Computed values

formula; case; functional; remark; result
amorphous SiO2 with 4.1 OH per nm²; etch step (*O)2Si(OH)2 + H2O(g) + H2O(g) → (*O)Si(OH)3 + *OH + H2O(g) (H2O breaking the Si-O back bond, with a second H2O as the proton's relay), at a site where one Si atom starts bonded to O at 1.60, O at 1.63, O at 1.64, O at 1.64 Å, 1.45 nm² cell; rev-vdW-DF2//r2SCAN+rVV10; "not checked against measurements; one patch of a glass that a learned potential made; one site of one small amorphous model; the surface is metastable, as it has a lower form"; coadsorption energy of the two molecules before reaction (negative = bound) -1.25 eV
amorphous Si3N4 with 4.3 NH2 and 4.3 NH per nm²; etch step (*N)3SiF + HF(g) + H2O(g) → (*N)2SiF2 + *NH + H2O(g) (HF breaking the Si-N back bond, with H2O as the proton's relay), initial bond lengths at one Si site: Si–F 1.59 Å, Si–N 1.73, 1.76, 1.78 Å, cell area 1.16 nm²; rev-vdW-DF2//r2SCAN+rVV10; "not checked against measurements; one patch of a glass that a learned potential made; one site of one small amorphous model; the surface is metastable, as it has a lower form"; "coadsorption energy of the two molecules before reaction (negative = bound) -1.45 eV; overall reaction energy at the most favorable site found, separated reactants to separated products -1.86 eV"
Si(110), with one H on each top Si atom; "etch step (*Si)(*SiH)SiF2 + HF(g) + NH3(g) → (*SiH)SiF3 + *SiH + NH3(g) (HF breaking the Si-Si back bond, with NH3 as the proton's relay; once the site has reacted with 1 HF), 1.25 nm² cell"; HSE06-D3(BJ)//r2SCAN+rVV10 with a ωB97M-V cluster correction; not checked against measurements; "coadsorption energy E_coads of both reactant molecules (negative = bound) -0.89 eV; ΔE_rxn with reactants and products at infinite separation -2.02 eV; final-state energy relative to the separated reactants (products still adsorbed) -2.26 eV; energy required to desorb the volatile reaction product 0.24 eV"
AlN(10-10) with each surface Al terminated by one F and each surface N by one H; etch step *AlF + *NH + HF(g) + H2O(g) → *AlF-F + *NH-H + H2O(g) (HF splitting its H-F bond over AlF and NH, with H2O as the proton's relay), 0.93 nm² surface cell; RPBE//r2SCAN+rVV10; not checked against measurements; "coadsorption energy E_coads of both reactant molecules (negative = bound) -0.52 eV; ΔE_rxn with reactants and products at infinite separation 1.51 eV; final-state energy relative to the separated reactants (products still adsorbed) 1.43 eV; energy required to desorb the volatile reaction product 0.08 eV"
4H-SiC(0001), with one OH on each top Si atom; etch step (*C)3Si(OH) + HF(g) + HF(g) → (*C)3SiF + HF(g) + H2O(g) (HF replacing OH, with a second HF as the proton's relay), 0.98 nm² cell; rev-vdW-DF2//r2SCAN+rVV10; "not checked against measurements; on the hexagonally stacked one of this polytype's two terraces"; "coadsorption energy of the two molecules before reaction (negative = bound) -0.95 eV; ΔE (separated reactants → separated products) -0.14 eV; E(adsorbed products) − E(separated reactants) -1.15 eV; desorption energy of the two gaseous products together 1.01 eV"
H/Ge(111) at a coverage of one H on every top-layer Ge atom; etch step (*Ge)3GeF + HF(g) + H2O(g) → (*Ge)2GeF2 + *GeH + H2O(g) (HF breaking the Ge-Ge back bond, with H2O as the proton's relay), 1.25 nm² surface cell; r2SCAN+rVV10; not checked against measurements; "coadsorption energy E_coads of both reactant molecules (negative = bound) -0.98 eV; ΔE_rxn with reactants and products at infinite separation 0.24 eV; final-state energy relative to the separated reactants (products still adsorbed) -0.08 eV; energy required to desorb the volatile reaction product 0.32 eV"
H-terminated Si0.5Ge0.5(100)-(2×1) surface with one H per dimer atom; etch step (*Ge)2(*SiH)GeH + H2O(g) + H2O(g) → (*Ge)2(*SiH)Ge(OH) + H2(g) + H2O(g) (H2O replacing H, with a second H2O as the proton's relay), 1.22 nm² surface cell; r2SCAN+rVV10; "not checked against measurements; one random arrangement of the alloy"; "coadsorption energy of the two molecules before reaction (negative = bound) -0.66 eV; ΔE (separated reactants → separated products) 0.00 eV; E(adsorbed products) − E(separated reactants) -0.56 eV; desorption energy of the two gaseous products together 0.56 eV"
GaN(0001), with three Cl for every four top Ga atoms; etch step *GaCl2 + *N + HF(g) + H2O(g) → *GaCl2-F + *N-H + H2O(g) (HF splitting its H-F bond over GaCl2 and N, with H2O as the proton's relay), 1.05 nm² cell; RPBE//r2SCAN+rVV10; "not checked against measurements; other bonds change too; the polar slab has an unscreened field"; coadsorption energy of the two molecules before reaction (negative = bound) -0.09 eV